First-principles data

Task: estimate the r²SCAN+rVV10 result for a substrate-free HfO₂ film with a thickness of 8 cation layers, cut parallel to the (101) plane of the polar Pca21 crystal (polar c axis, coverage of 3 HF per 36 Å² on each face) (remark: not checked against measurements; it may have no barrier to the lower form; sensitive to the arrangement of H; only metastable).
Answer: E_vac at the face with positive polarisation charge referenced to E_vac at the face with negative polarisation charge -2.46 eV

Q: What does r²SCAN on r²SCAN+rVV10 geometries give for a free-standing (100) film of 6 cation layers cut from polar orthorhombic (Pca21) Hf0.5Zr0.5O2 (polar axis c, Hf and Zr in alternate planes, with 2 H2O taken up on each face per 26 Å² cell) (remark: not checked against measurements; sensitive to the arrangement of H)?
A: The E_vac at the face with positive polarisation charge referenced to E_vac at the face with negative polarisation charge is -0.36 eV.